| compound | space group | theory | result | experimental value |
|---|---|---|---|---|
| jeppeite (K2Ti6O13) | - | RPBE | energy of formation -2.8 eV per atom | - |
| BaMnO3 | #186 | vdW-DF2 | spin moment of Mn 2.26 μB | BaMnO3 (hexagonal, P63/mmc): ordered moment = 3 μB (for Mn, 1.8 K) |